First-principles data

compound & system & method & remark & E$_{vac}$ − E$_{CBM}$ [eV] \\
\hline
SnSc$_2$Se$_4$ & two-dimensional structure & r²SCAN & doubtful & 5.68 \\